{"formula": "infinite-layer LaNiO2", "case": "+2.4% strain along the [001] axis, no transverse cell relaxation", "xc": "optPBE-vdW", "remark": "doubtful", "strain energy E_s [meV per atom]": 5.270, "applied uniaxial stress (σ > 0 for tension) [GPa]": 5.488}
{"formula": "PbH3BrClF", "sg": "Pnma", "case": "at 2 GPa", "xc": "SOGGA11", "hole effective mass m_h* harmonically averaged over directions [m₀]": 1.964}